DFT results

Compound & Space group & Functional & Remark & Formation energy per atom [eV per atom] \\
\hline
MoFeSn & P63/mmc & PET-OMat-S (machine-learned potential) & - & 0.3 \\
Hf4Ni3Sb2As6 & P-4m2 & PBE & - & -0.6 \\
ordered SrHf0.5Zr0.5O3 & Fm-3m, no. 225 & PBE & - & -3.3 \\
titanium vanadium nitride Ti3V2N5 & Immm, no. 71 & WC & doubtful: it includes the strain energy of another functional's geometry & -1.9 \\
SnReO5 & Amm2 & PBEsol & - & -1.4 \\
strontium hafnium ruthenium oxide Sr2HfRuO6 & I4/m, no. 87 & PBEsol & - & -2.7 \\
cobalt aluminum fluoride Co2AlF9 & C2, no. 5 & PBE+U & - & -2.7 \\
Mo6SiAs & Pm-3, no. 200 & MACE-MPA-0 (machine-learned potential) & - & -0.2 \\